Simulation summary

* atomic fluorine adsorbed on Ti5Si3(0001) exposing both Si and Ti atoms: rev-vdW-DF2 (remark: the program warned about an electronic state) ΔZPE_ads 0.05 eV, q_Bader(ads) -0.79 e, adsorbate-induced work function change, one adsorbate per 1.44 nm² -0.07 eV, top harmonic vibrational frequency of the adsorbed species 305 cm⁻¹
* adsorbed AlF3 on W(110): rev-vdW-DF2 ΔZPE_ads 0.01 eV, q_Bader(ads) -0.28 e, adsorbate-induced work function change, one adsorbate per 1.14 nm² 0.59 eV, top harmonic vibrational frequency of the adsorbed species 825 cm⁻¹